Calculated properties

tetragonal Cu2Se4SnSr (I-4) / DFT (r2SCAN) / magnetic moment per atom: 0.00 μ_B/atom
Ga7AlMo8O32 (Fmm2) / r2SCAN+U / magnetic moment per atom: 0.00 μ_B/atom
Nb2Cr2C3 (C2/m) / DFT (r2SCAN) / magnetic moment per atom: 0.00 μ_B/atom
monoclinic Al16CuGa8In7O48 (C2) / DFT (r2SCAN) (remark: the magnetic order is undecided) / magnetic moment per atom: 0.03 μ_B/atom
hexagonal AsNiSm (P-6m2) / DFT (r2SCAN) (remark: 4f moments left out) / magnetic moment per atom: 0.00 μ_B/atom
orthorhombic ErPtSm (Pnma) / DFT (r2SCAN) (remark: 4f moments left out) / magnetic moment per atom: 0.00 μ_B/atom
rhombohedral AlAsO3 (R-3) / optB86b-vdW / magnetic moment per atom: 0.00 μ_B/atom
triclinic IrO9P3 (P-1) / DFT (r2SCAN) / magnetic moment per atom: 0.00 μ_B/atom